Relaxed structures from a DFT study of these cases, among others:
- the reaction 1/2 F2(g) → F(surface) on initially bare 4H-SiC(11-20), after adsorbing 1.9 F per nm²
- the reaction F(g) → F(surface) on initially bare 4H-SiC(11-20), after adsorbing 1.9 F per nm²
- the reaction HF(g) → F(surface) + 1/2 H2(g) on initially bare 4H-SiC(11-20), after adsorbing 1.9 F per nm²
- the removal of one surface atom as SiF(g) on initially bare 4H-SiC(11-20), after adsorbing 1.9 F per nm²
- the removal of one surface atom as Si(g) on bare 4H-SiC(11-20)
- the reaction 1/2 F2(g) → F(surface) on initially bare 4H-SiC(11-20), after adsorbing 3.7 F per nm²
- the reaction F(g) → F(surface) on initially bare 4H-SiC(11-20), after adsorbing 3.7 F per nm²
- the reaction HF(g) → F(surface) + 1/2 H2(g) on initially bare 4H-SiC(11-20), after adsorbing 3.7 F per nm²

They can include metastable forms and reference structures, such as a clean host or a free molecule. Learned potentials proposed many of the starting structures, and made any amorphous part.

The surface at one coverage (C56F20Si56), relaxed in r2SCAN+rVV10 with the first 48 atoms held:
132
Lattice="10.6518 0 0 0 10.0683 0 0 0 29" pbc="T T F"
C 5.323 3.176 2
C 10.648 3.176 2
C 0.009 8.21 2
C 5.334 8.21 2
C 3.58 0.685 2.093
C 8.906 0.686 2.093
C 1.751 5.72 2.093
C 7.077 5.72 2.093
Si 0.177 4.915 2.233
Si 5.503 4.915 2.233
Si 5.154 9.95 2.233
Si 10.48 9.95 2.233
Si 3.742 2.418 2.278
Si 9.068 2.418 2.278
Si 1.589 7.452 2.278
Si 6.915 7.453 2.278
Si 2.654 0.008 3.533
Si 7.98 0.009 3.532
C 0.896 0.635 3.545
C 6.222 0.635 3.545
Si 0.884 2.519 3.497
Si 6.21 2.519 3.497
Si 2.677 5.043 3.533
Si 8.003 5.043 3.533
C 4.435 5.669 3.545
C 9.761 5.669 3.545
Si 4.447 7.553 3.497
Si 9.773 7.553 3.497
C 2.646 3.164 3.559
C 7.971 3.164 3.558
C 2.685 8.198 3.559
C 8.011 8.198 3.559
C 3.536 0.614 5.109
C 8.862 0.615 5.109
Si 3.553 2.506 5.117
Si 8.879 2.507 5.117
C 0.009 3.133 5.095
C 5.335 3.133 5.095
Si 0.018 5.021 5.114
Si 5.344 5.021 5.114
C 1.795 5.648 5.109
C 7.121 5.649 5.109
Si 1.778 7.54 5.117
Si 7.104 7.542 5.118
C 5.322 8.167 5.095
C 10.648 8.167 5.095
Si 5.313 10.055 5.114
Si 10.639 10.055 5.114
Si 0.912 2.522 6.638
Si 6.238 2.522 6.638
C 2.69 3.13 6.629
C 8.015 3.131 6.629
Si 2.665 5.02 6.646
Si 7.991 5.02 6.646
C 4.439 5.652 6.638
C 9.765 5.653 6.638
Si 4.428 7.545 6.608
Si 9.754 7.545 6.608
C 0.873 0.624 6.661
C 6.198 0.624 6.66
C 2.653 8.18 6.664
C 7.98 8.181 6.664
Si 2.65 10.063 6.659
Si 7.976 10.064 6.658
C 5.3 8.188 8.135
C 10.626 8.188 8.136
C 3.511 0.609 8.242
C 8.837 0.609 8.241
Si 3.587 2.528 8.21
Si 8.912 2.528 8.209
C 0.041 3.139 8.191
C 5.367 3.139 8.191
Si 0.016 5.034 8.171
Si 5.342 5.035 8.171
C 1.775 5.67 8.173
C 7.101 5.67 8.174
Si 1.742 7.532 8.204
Si 7.068 7.532 8.204
Si 5.262 10.067 8.17
Si 10.588 10.067 8.17
C 2.779 3.204 9.628
C 8.104 3.203 9.628
Si 4.374 7.544 9.602
Si 9.699 7.544 9.602
C 0.873 0.61 9.742
C 6.199 0.61 9.742
Si 1.093 2.754 9.702
Si 6.419 2.754 9.702
Si 2.683 4.995 9.7
Si 8.009 4.995 9.7
C 4.437 5.687 9.711
C 9.762 5.686 9.711
C 2.607 8.128 9.798
C 7.933 8.128 9.799
Si 2.632 9.987 9.756
Si 7.958 9.987 9.756
F 5.214 8.278 10.739
F 10.541 8.274 10.741
C 0.368 1.055 10.907
C 5.694 1.055 10.907
F 3.202 0.355 11.169
F 8.528 0.355 11.169
Si 5.282 5.028 11.226
Si 10.607 5.028 11.225
C 1.78 5.572 11.279
C 7.106 5.571 11.279
C 0.523 3.242 11.461
C 5.849 3.241 11.461
Si 2.185 7.36 11.549
Si 7.51 7.36 11.55
C 0.056 1.851 11.903
C 5.382 1.851 11.903
F 3.543 7.595 12.321
F 8.867 7.598 12.323
Si 1.926 4.092 12.405
Si 7.253 4.092 12.405
F 3.224 3.219 12.596
F 8.552 3.221 12.596
F 4.559 5.463 12.567
F 9.885 5.465 12.566
F 1.232 8.077 12.575
F 6.553 8.072 12.576
Si 4.83 1.319 13.607
Si 10.156 1.32 13.607
F 3.346 0.843 13.739
F 8.671 0.846 13.74
F 1.542 4.473 13.881
F 6.868 4.472 13.881
F 0.413 0.128 14.05
F 5.741 0.129 14.05
F 5.075 2.532 14.562
F 10.402 2.533 14.562

The surface at one coverage (C56F24Si56), relaxed in r2SCAN+rVV10 with the first 48 atoms held:
136
Lattice="10.6518 0 0 0 10.0683 0 0 0 29" pbc="T T F"
C 5.323 3.176 2
C 10.648 3.176 2
C 0.009 8.21 2
C 5.334 8.21 2
C 3.58 0.685 2.093
C 8.906 0.686 2.093
C 1.751 5.72 2.093
C 7.077 5.72 2.093
Si 0.177 4.915 2.233
Si 5.503 4.915 2.233
Si 5.154 9.95 2.233
Si 10.48 9.95 2.233
Si 3.742 2.418 2.278
Si 9.068 2.418 2.278
Si 1.589 7.452 2.278
Si 6.915 7.453 2.278
Si 2.654 0.008 3.533
Si 7.98 0.009 3.532
C 0.896 0.635 3.545
C 6.222 0.635 3.545
Si 0.884 2.519 3.497
Si 6.21 2.519 3.497
Si 2.677 5.043 3.533
Si 8.003 5.043 3.533
C 4.435 5.669 3.545
C 9.761 5.669 3.545
Si 4.447 7.553 3.497
Si 9.773 7.553 3.497
C 2.646 3.164 3.559
C 7.971 3.164 3.558
C 2.685 8.198 3.559
C 8.011 8.198 3.559
C 3.536 0.614 5.109
C 8.862 0.615 5.109
Si 3.553 2.506 5.117
Si 8.879 2.507 5.117
C 0.009 3.133 5.095
C 5.335 3.133 5.095
Si 0.018 5.021 5.114
Si 5.344 5.021 5.114
C 1.795 5.648 5.109
C 7.121 5.649 5.109
Si 1.778 7.54 5.117
Si 7.104 7.542 5.118
C 5.322 8.167 5.095
C 10.648 8.167 5.095
Si 5.313 10.055 5.114
Si 10.639 10.055 5.114
C 0.884 0.607 6.623
C 6.21 0.607 6.623
Si 0.886 2.496 6.64
Si 6.212 2.496 6.64
C 2.661 3.145 6.641
C 7.987 3.145 6.641
Si 2.683 5.032 6.64
Si 8.008 5.032 6.64
C 4.455 5.66 6.643
C 9.781 5.66 6.643
Si 4.44 7.554 6.632
Si 9.766 7.554 6.632
Si 2.658 10.059 6.637
Si 7.985 10.06 6.637
C 2.654 8.168 6.68
C 7.98 8.169 6.68
Si 3.564 2.486 8.146
Si 8.89 2.487 8.146
Si 0.031 0.022 8.228
Si 5.357 0.022 8.228
C 3.573 0.597 8.171
C 8.899 0.598 8.171
C 0.001 3.154 8.179
C 5.327 3.154 8.179
Si 0.039 5.022 8.166
Si 5.365 5.022 8.166
C 1.804 5.655 8.21
C 7.13 5.655 8.21
Si 1.745 7.547 8.243
Si 7.071 7.547 8.243
C 5.304 8.173 8.178
C 10.63 8.173 8.178
Si 2.548 0.001 9.607
Si 7.874 0.002 9.607
C 0.949 0.723 9.632
C 6.275 0.723 9.632
Si 2.772 4.981 9.629
Si 8.098 4.981 9.629
Si 0.897 2.513 9.727
Si 6.223 2.513 9.727
C 2.676 3.147 9.681
C 8.002 3.147 9.681
C 4.495 5.63 9.715
C 9.821 5.63 9.715
Si 4.384 7.562 9.673
Si 9.71 7.562 9.673
C 2.614 8.183 9.847
C 7.94 8.183 9.847
F 5.104 8.435 10.818
F 10.43 8.435 10.818
F 3.618 0.838 10.873
F 8.944 0.838 10.873
C 5.079 4.964 10.991
C 10.405 4.964 10.991
Si 3.608 2.56 11.108
Si 8.934 2.56 11.108
F 2.374 5.388 11.122
F 7.699 5.388 11.122
C 5.264 3.412 11.224
C 10.589 3.412 11.224
Si 2.06 7.863 11.689
Si 7.386 7.863 11.689
C 0.173 5.839 11.884
C 5.499 5.839 11.884
F 1.869 9.328 12.278
F 7.195 9.328 12.278
F 2.802 2.406 12.444
F 8.127 2.407 12.443
F 3.373 7.353 12.413
F 8.698 7.353 12.413
C 0.692 6.865 12.487
C 6.018 6.865 12.487
Si 0.322 3.256 13.076
Si 5.648 3.256 13.076
F 0.42 1.727 13.412
F 5.747 1.727 13.412
F 1.53 4.077 13.636
F 6.856 4.077 13.636
F 4.414 3.837 13.857
F 9.74 3.837 13.857
F 4.753 9.006 13.924
F 10.078 9.006 13.924
Si 0.082 7.589 14.08
Si 5.407 7.589 14.08
F 4.435 6.62 14.827
F 9.761 6.62 14.827
F 1.369 7.782 14.961
F 6.695 7.782 14.961

The surface at one coverage (C56F32Si56), relaxed in r2SCAN+rVV10 with the first 48 atoms held:
144
Lattice="10.6518 0 0 0 10.0683 0 0 0 29" pbc="T T F"
C 5.323 3.176 2
C 10.648 3.176 2
C 0.009 8.21 2
C 5.334 8.21 2
C 3.58 0.685 2.093
C 8.906 0.686 2.093
C 1.751 5.72 2.093
C 7.077 5.72 2.093
Si 0.177 4.915 2.233
Si 5.503 4.915 2.233
Si 5.154 9.95 2.233
Si 10.48 9.95 2.233
Si 3.742 2.418 2.278
Si 9.068 2.418 2.278
Si 1.589 7.452 2.278
Si 6.915 7.453 2.278
Si 2.654 0.008 3.533
Si 7.98 0.009 3.532
C 0.896 0.635 3.545
C 6.222 0.635 3.545
Si 0.884 2.519 3.497
Si 6.21 2.519 3.497
Si 2.677 5.043 3.533
Si 8.003 5.043 3.533
C 4.435 5.669 3.545
C 9.761 5.669 3.545
Si 4.447 7.553 3.497
Si 9.773 7.553 3.497
C 2.646 3.164 3.559
C 7.971 3.164 3.558
C 2.685 8.198 3.559
C 8.011 8.198 3.559
C 3.536 0.614 5.109
C 8.862 0.615 5.109
Si 3.553 2.506 5.117
Si 8.879 2.507 5.117
C 0.009 3.133 5.095
C 5.335 3.133 5.095
Si 0.018 5.021 5.114
Si 5.344 5.021 5.114
C 1.795 5.648 5.109
C 7.121 5.649 5.109
Si 1.778 7.54 5.117
Si 7.104 7.542 5.118
C 5.322 8.167 5.095
C 10.648 8.167 5.095
Si 5.313 10.055 5.114
Si 10.639 10.055 5.114
Si 0.888 2.521 6.638
Si 6.214 2.52 6.636
C 2.661 3.133 6.621
C 7.988 3.134 6.62
Si 2.652 5.012 6.637
Si 7.978 5.014 6.641
Si 4.443 7.554 6.636
Si 9.769 7.555 6.638
C 2.669 8.168 6.62
C 7.997 8.168 6.621
Si 2.679 10.048 6.641
Si 8.005 10.047 6.637
C 0.896 0.616 6.687
C 6.225 0.617 6.677
C 4.433 5.651 6.677
C 9.761 5.651 6.687
C 3.573 0.63 8.172
C 8.894 0.627 8.172
Si 3.517 2.515 8.209
Si 8.842 2.515 8.208
C 5.293 3.131 8.183
C 10.621 3.128 8.19
Si 0.022 5.001 8.2
Si 5.345 4.997 8.182
C 1.763 5.661 8.172
C 7.085 5.665 8.172
Si 1.815 7.549 8.208
Si 7.141 7.55 8.209
C 0.036 8.162 8.19
C 5.365 8.165 8.183
Si 5.312 10.031 8.182
Si 10.636 10.035 8.2
C 2.616 3.13 9.631
C 7.938 3.133 9.616
Si 2.585 4.89 9.642
Si 7.901 4.89 9.648
C 2.719 8.167 9.616
C 8.042 8.164 9.631
Si 2.756 9.923 9.648
Si 8.072 9.924 9.642
Si 0.944 2.575 9.678
Si 6.273 2.569 9.665
Si 4.384 7.603 9.665
Si 9.713 7.609 9.679
C 6.282 0.616 9.822
C 4.375 5.65 9.822
C 0.973 0.605 9.861
C 9.685 5.639 9.861
F 3.598 0.388 10.901
F 8.882 0.451 10.896
F 7.059 5.424 10.901
F 1.775 5.484 10.895
F 0.098 3.039 10.951
F 5.442 3.016 10.954
F 5.216 8.05 10.953
F 10.558 8.073 10.952
C 6.179 0.424 11.157
C 0.897 0.456 11.208
C 4.477 5.459 11.157
C 9.761 5.49 11.208
C 6.369 0.417 12.434
F 8.267 2.586 12.395
F 2.211 3.176 12.446
C 4.287 5.453 12.435
F 2.387 7.621 12.395
F 8.442 8.206 12.445
C 1.128 0.504 12.482
C 9.53 5.536 12.482
F 3.8 1.379 13.093
F 6.859 6.405 13.097
Si 7.82 1.311 13.167
Si 2.295 1.802 13.163
Si 2.835 6.348 13.167
Si 8.363 6.833 13.164
F 9.055 0.372 13.357
F 6.125 3.52 13.355
F 1.6 5.408 13.357
F 4.53 8.551 13.351
F 10.502 3.073 13.651
F 0.152 8.111 13.651
Si 5.061 4.542 13.848
Si 5.594 9.572 13.846
Si 9.854 4.462 13.968
Si 0.803 9.499 13.968
F 3.875 3.746 14.511
F 8.416 4.198 14.55
F 6.779 8.777 14.51
F 2.24 9.233 14.549
F 7.393 1.638 14.641
F 3.261 6.674 14.641
F 1.941 1.909 14.683
F 8.719 6.942 14.683
F 5.011 0.371 15.002
F 5.641 5.409 15.006
F 0.025 0.089 15.149
F 10.632 5.119 15.149
